| Formula | Space group | Method | Bulk modulus B_0 [GPa] |
|---|---|---|---|
| Sc₄SnO₂Se | P-6m2 | PBEsol | 119 |